DFT results

Calculations on Cs$_2$PbF$_4$ (space group I4/mmm, tetragonal) with DFT (r2SCAN) yield an electronic permittivity by r2SCAN of 2.54.
With DFT-PBEsol, we obtain for ThRhAl (space group P$\bar{6}$2m, hexagonal) a resistivity at 300 K of 39.6 μΩ cm.
With DFT (r2SCAN), we obtain for LiAu$_2$Al$_2$ (space group P$\bar{3}$m1, trigonal) a volume of 16.9 Å³ per atom.
With r2SCAN, from the optical spectrum, we obtain for LiMgGa$_2$ (space group I4/mmm, tetragonal) (wavelength: 207, thickness: 10) a plasma energy of the free electrons of 8.89 eV.
With DFT (r2SCAN), we obtain for tetragonal RbK₃BH₄ (space group P4̄m2) (no spin) a calculated band gap of 0.00 eV.
Calculations on Ti4H3 (space group I-43d) with DFT (r2SCAN) yield a density of 4.17 g/cm³, an energy above competing phases of 60 meV/atom, a cohesive energy of 3.97 eV/atom and a states at Fermi level of 0.66 per eV per atom.
Calculations on Rb$_2$TeSe$_4$ (space group C2/m, monoclinic) with DFT (r2SCAN) yield an electronic permittivity of 7.13.
Calculations on YCoSn (space group Pnma) with DFT (r2SCAN) yield a calculated band gap of 0.00 eV.
Calculations on CaPtBe (space group P2$_1$3, cubic) with DFT (r2SCAN) yield an energy of formation of -0.70 eV per atom.
Calculations on rutile-type zirconia (temperature: 600) with DFT (r2SCAN) yield a lattice thermal conductivity in its best direction at 600 K by the Boltzmann equation in r2SCAN of 10.87 W/(m K), a lattice thermal conductivity in its worst direction at 600 K by the Boltzmann equation in r2SCAN of 7.41 W/(m K), a ratio of the best direction's lattice thermal conductivity to the worst's at 600 K by the Boltzmann equation in r2SCAN of 1.47, a mean lattice thermal conductivity with one isotope of each element at 600 K by the Boltzmann equation in r2SCAN of 8.62 W/(m K), a mean width of the phonons, as a share of their frequency, at 600 K by the Boltzmann equation in r2SCAN of 4.8 % and a free path beyond which half of the heat is carried at 600 K by the Boltzmann equation in r2SCAN of 12.7 nm.
Calculations on Li$_5$AgAs$_2$ (space group Pmmn, orthorhombic) with hybrid DFT (HSE06) yield a calculated least direct gap of 1.49 eV, a density of 3.69 g/cm³ and an energy above competing phases of -1 meV/atom.
With DFT (r2SCAN), we obtain for YPb$_3$ (space group Pm$\bar{3}$m, cubic) a share of sunlight that a flat surface absorbs of 25 %, a plasmonic quality −ε1/ε2 at 633 nm of 0.88, a reflectance at 633 nm of 74 % and a transmittance of daylight through a film 10 nm thick of 20 %.
With DFT (r2SCAN), we obtain for BeAlB (space group F-43m) a net moment of 0.00 μB per atom.
With DFT (r2SCAN), we obtain for FeNiBeSi (space group F$\bar{4}$3m, cubic) a density of 6.47 g/cm³, a cohesive energy of 4.83 eV/atom and a states at Fermi level of 0.319 per eV per atom.
Calculations on ZnGeP2S6 (space group R3) with r2SCAN+D4, harmonic yield a lowest optical phonon at Γ (negative if imaginary) by r2SCAN of 18 cm⁻¹, a highest phonon at Γ without the LO shift by r2SCAN of 573 cm⁻¹, a lowest phonon among the waves that double the cell (negative if imaginary) by r2SCAN of -35 cm⁻¹, a most imaginary phonon (negative, or 0 if there is none) by r2SCAN of -35 cm⁻¹ and a top of the phonon spectrum by r2SCAN of 599 cm⁻¹.
Calculations on TaNbB$_4$ (space group P6/mmm, hexagonal) with PBEsol with the coupling to phonons yield a Sommerfeld coefficient γ of 7.95 mJ/(mol K²).
Calculations on Na$_4$Si$_5$O$_{12}$ (space group Ima2, orthorhombic) with r2SCAN+rVV10 yield a volume of 13.4 Å³ per atom.
Calculations on Ca$_4$BN$_3$H$_2$ (space group R$\bar{3}$m, rhombohedral) with DFT (r2SCAN) yield a volume of 15.7 Å³ per atom.
Calculations on NaSrTl$_2$ (space group Fm$\bar{3}$m, cubic) (wavelength: 800, thickness: 10) with PBEsol, for the best-conducting or the mean polarisation yield an energy of the lowest plasmon for the best-conducting or the mean polarisation of 9.75 eV.
Calculations on LiLuO$_2$ (space group I4$_1$/amd, tetragonal) with r2SCAN, of the electrons alone yield a refractive index of 1.910 and a birefringence of 0.015.
With DFT (r2SCAN), we obtain for metavanadic acid (VO$_2$(OH)) (space group Cc, monoclinic) a volume of 9.3 Å³ per atom.
Calculations on SrHgTl$_2$ (space group Cmcm, orthorhombic) with DFT (r2SCAN) yield a share of sunlight that a flat surface absorbs of 30 %, a plasmonic quality −ε1/ε2 at 532 nm of 0.89, a reflectance at 532 nm of 70 %, a transmittance of daylight through a film 10 nm thick of 29 % and a contrast of the reflectance between polarisations at 532 nm of 23 points.
With r2SCAN, of the electrons alone, at long wavelengths, we obtain for calcium zirconate (CaZrO$_3$) (space group R3c, rhombohedral) a refractive index of 2.034 and a birefringence of 0.040. As measured, CaZrO3 (orthorhombic perovskite, Pnma) has a refractive index of 2.06 (at 589 nm, greatest principal value).
Calculations on TaNbO2Cl4 (space group Cm) with DFT (r2SCAN) yield an electronic permittivity of 4.93.